At the BLYP+D3 level, kesterite-type copper zinc tin selenide (shear strain of +3% between the [100] and [001] directions) shows an energy relative to the unstrained cell of 2.258 meV/atom and a shear stress of 1.028 GPa.
At the r2SCAN level, SrLaCuS3 [Cmcm] (+1.6% uniaxial strain along [010], other dimensions held) shows an energy relative to the unstrained cell of 1.127 meV/atom and a uniaxial stress, positive in tension of 1.095 GPa.